Calculated properties

At the MS1 level, Ag7In [Fm-3m] shows a calculated band gap of 0.00 eV.

According to GGA-PBEsol, Ni8Co2Ir [C2/m] (uniaxial strain ∥ [010]: -1%) has a calculated band gap of 0.00 eV.

According to HSE, Ru2P2SeS [P2_1] has a calculated band gap of 1.16 eV.

According to GGA-PBEsol, K2ZrF6 [P-62m] (on the lattice of K2UF6) has a calculated band gap of 6.41 eV.

According to SCAN+rVV10, CaSiP2O8 [C2/c] (-3.6% uniaxial strain along [001]) has a calculated band gap of 6.46 eV.

According to r²SCAN, In7P2AsSb4 [R3m] has a calculated band gap of 0.00 eV.

According to BEEF-vdW, Al3Cu4PtNi2 [P3m1] has a calculated band gap of 0.00 eV.

At the r²SCAN level, Au7Ir [Fm-3m] shows a calculated band gap of 0.00 eV.

According to r²SCAN, ZnIrFeTi [F-43m] (parallel spins) has a calculated band gap of 0.00 eV.

According to HSE, Al6Pd2CaSr [Amm2] has a calculated band gap of 0.00 eV.

At the PBEsol+DMFT level, Cu2SrO3 [Cmmm] shows a calculated band gap of 1.21 eV.

According to HSEsol, NiRu2Hf3 [I4/mmm] (I4/mmm configuration, 67% heteroatomic pairs) has a calculated band gap of 0.00 eV.

At the HISS level, Au2Pb3 [P63/mmc] shows a calculated band gap of 0.00 eV.

At the rev-vdW-DF2 level, HgPbTe2 [Amm2] (at 4 gigapascals) shows a calculated band gap of 0.00 eV.

At the GGA-PBEsol level, Sc5Zr3Mg6 [Amm2] (Amm2 configuration, 62% heteroatomic pairs) shows a calculated band gap of 0.00 eV.

At the HSE level, Mg3S2Se [Cc] shows a calculated band gap of 4.09 eV.

At the N12 level, AlTi2C [R3m] (in the Ti2GaC lattice) shows a calculated band gap of 0.00 eV. In experiments on unstrained AlTi2C (MAX phase, P63/mmc), the band gap is 0 eV (a metal, no gap).

At the HSE level, In4AuIrCaSr [P1] (+2% (001) biaxial strain, out-of-plane dimension fixed) shows a calculated band gap of 0.00 eV.

According to r²SCAN, Au2U [P6/mmm] (remark: not the ground state; doubtful: it relaxed to a cell whose proportions differ from the given one's by over 8%) has a calculated band gap of 0.00 eV.

According to GGA-PBEsol, RuMo2 [P-3m1] has a calculated band gap of 0.00 eV.

At the HSE level, CrAsSiO [Pmmn] (two-up, two-down spin sequence) shows a calculated band gap of 0.00 eV.

At the GGA-PBEsol level, PbCd2 [Fm-3m] (in the Mg2Pb lattice) shows a calculated band gap of 0.00 eV.

At the HSE level, TiSc2O [P6_3/mmc] (in the Sc2ZrO lattice) shows a calculated band gap of 0.00 eV.

According to OFR2, ZnCuRhHf [I-4m2] has a calculated band gap of 0.00 eV.